Calculated properties

Formula	Space group	Case	Functional	Remark	Isotropic component of the germanium-73 hyperfine tensor [MHz]	⁷³Ge anisotropic hf coupling A<sub>aniso</sub> (A∥ = A<sub>iso</sub> + 2A_aniso) [MHz]
diamond cubic Si	Fd-3m	Ge on Si's site next to Se on Si's site, charge +1, spin 1/2, about C3v symmetry, nucleus: Ge with 3 Si at 2.37 to 2.38 Å and 1 Se at 2.66 Å, part of the defect and with the most spin	r2SCAN on HSE06 geometries	probably depends on the cell's size; the isotropic part lacks core polarization	-9.00	-7.17